DFT results

formula	symmetry	system	method	remark	surface energy [J/m2]
Bi2Ti2O7	Ima2	(001) surface	r²SCAN	-	0.84
(11-1)-oriented monoclinic cesium cadmium tin telluride Cs2CdSnTe4 surface	C2/c, no. 15	-	r2SCAN+rVV10	perhaps lowered by a distortion	0.24